DFT results

r2SCAN+D3(BJ) predicts that the ReGe$_{2}$ (100) surface (C2/m) (16.0 Å film) (remark: doubtful: it includes the strain energy of another functional's geometry) has a specific surface energy of 2.0 J/m2.

r2SCAN+SOC gives a substitutional tantalum impurity at the niobium site (Ta$_{Nb}$) in NbPt$_{2}$Si$_{3}$ (Pmc2$_{1}$) (1 in 4) a N(E) within ~0.4 eV of E$_{F}$ of 0.288 states/eV per atom.

WC gives SiGe7 (P-43m) a calculated E$_{gap}$ of 0.0 eV.

rev-vdW-DF2 gives a 2D sheet of ordered GeTe$_{0.5}$Se$_{0.5}$ (Pmc2$_{1}$) (1 layer) an average nearest-neighbor distance of 2.622 Å, a height difference Δz between the highest and lowest atoms of 2.830 Å, a cell length a of 4.079 Å and a b-axis lattice constant of 4.343 Å.

PBEsol gives a neutral vacant gallium site (Va$_{Ga}$) (site 3 of 3) in Ga$_{3}$AlP$_{2}$As$_{2}$ (P3m1) (32-atom cell, from the pure elements) a formation energy of 3.7 eV.

r²SCAN gives the (11-20) surface of SiGe (P-6m2) (5.9 Å film, hydrogen-capped) a distance between the slab's top and bottom atomic planes, not counting H of 3.863 Å and a minimum interatomic distance excluding H atoms of 2.355 Å.

SevenNet-l3i5 (machine-learned potential) predicts that Ba$_{3}$TiNb$_{2}$O$_{9}$ (P$\bar{3}$m1) has a V/N of 14 Å^3/atom.

PBEsol predicts that InGa$_{3}$N$_{2}$As$_{2}$ (Fmm2) has a ρ$_{calc}$ of 5.961 g/cm³, an average nearest-neighbor distance of 2.144 Å, a cell length a of 7.190 Å, a b-axis lattice constant of 7.444 Å, a c-axis lattice parameter of 10.45 Å and a Ga–neighbour distance averaged over the 2 closest atoms of 2.039 Å.

r2SCAN+D3(BJ) predicts that neutral interstitial hydrogen (H$_{i}$) in ordered In$_{0.5}$Ga$_{0.5}$Se (P$\bar{3}$m1) (32-atom cell, from the pure elements) has a formation energy of 1.5 eV.

PBEsol gives O substituting for N (next to 6 Sc) in Sc4InN5 (C2/m) (1 in 15) a cell length a of 10.53 Å, a b-axis lattice constant of 3.189 Å, a c-axis lattice parameter of 7.790 Å, an average nearest-neighbor distance at the 6-coordinate dopant site of 2.286 Å and a lattice volume change on a per-atom basis of -0.244 %.

PBEsol predicts that the SrCa$_{5}$ (100) surface (C2/m) (13.0 Å film) has a WF of 1.6 eV.

PET-OMAD-S (machine-learned potential) predicts that Si$_{3}$As$_{4}$ (P$\bar{4}$3m) has a V/N of 21 Å^3/atom.